{"compound": "hydroxylated α-cristobalite SiO2(101) (4.9 OH/nm², single silanols)", "system": "etch step (*O)2SiF2 + CH3F(g) → (*O)SiF3 + *OCH3 (CH3F breaking the Si-O back bond; once the site has reacted with 1 HF), simulation cell of 1.63 nm²", "method": "rev-vdW-DF2//r2SCAN+rVV10", "remark": "r2SCAN+rVV10 missed its lab check on barriers", "Ea (from the adsorbed state) [eV]": 2.47, "transition-state energy minus the sum of the isolated reactant energies [eV]": 2.04, "reverse barrier [eV]": 2.28}
{"compound": "W(110) (clean surface)", "system": "reaction [S]* + Hf(NEtMe)4 → NEtMe* + [S]Hf(NEtMe)3* (Hf(NEtMe)4 = tetrakis(ethylmethylamido)hafnium) at a full inhibitor layer of butanethiol (bound by BuSH → C4H9* + S* + ½ H2; 2.7 per nm²), A = 1.48 nm² per cell", "method": "r2SCAN+rVV10", "remark": "not checked against measurements; an unconfirmed saddle", "transition-state level, with the zero of energy at the separated reactants [eV]": 0.69, "activation barrier relative to the adsorbed state [eV]": 1.79}
{"compound": "the aqueous cleavage of the Si-H bond of SiH2F-H by OH⁻", "system": "3 further explicit waters, etchant at 1 mol/L, associative path", "method": "LC-ωPBE-D3(BJ)/SMD//B3LYP-D4", "remark": "this method missed its lab check", "maximum Gibbs energy rise from the reactants or any minimum to a later transition state at 25 °C [kJ/mol]": 59.9, "per-bond log10 TST rate (rate in s⁻¹) for 1 M etchant at T = 25 °C": 2.3}
{"compound": "vacancy-compensated Cr-doped Pca2₁ Hf0.5Zr0.5O2, Cr on 18.8% of cation sites and vacancies on 4.69% of O sites", "system": "unstressed, disorder represented by a single Hf13Zr13Cr6O61 quasirandom cell", "method": "DFT (PBEsol)", "remark": "not checked against measurements", "unit-cell parameter a [Å]": 5.176, "lattice parameter b [Å]": 5.019, "c-axis lattice parameter [Å]": 5.039}